First-principles data

Task: estimate the DFT-PBEsol result for NaLiBi2O6 (R32) (remark: doubtful).
Answer: average high-frequency dielectric constant 7.101 and direction-averaged n(0) 2.665